1. PdCoSb₂(101̄0) surface (P3̄m1), 13.7 Å thin film: r2SCAN+rVV10 specific surface energy 1.17 J/m²
2. ZrPbTl₂S₄ (C2/c), neutral interstitial H atom, cell size N_atoms = 32: DFT (r2SCAN) calculated maximum gap around the Fermi energy 1.224 eV, calculated occupied-unoccupied gap 0.000 eV
3. Sc4Pd3Zn (P4/mmm): DFT (PBEsol) D(E) averaged from about 0.4 eV below to about 0.4 eV above EF 0.736 states/eV per atom
4. Ir₄In₂CaGe₄(100) surface (I4̄2m), 10.3 Å thin film: vdW-DF3-opt1 WF 4.73 eV